Computed values

[r²SCAN] an O vacancy with added NH near the interface of amorphous SiO2 on amorphous InGaZnO4, 0.3 Å into the amorphous SiO2 from interface 1 (remark: one site in one model; the passivant doesn't stay bonded at the defect; not checked against measurements): E_b (positive if bound) relative to an isolated NH radical at fixed charge +1 = 5.46 eV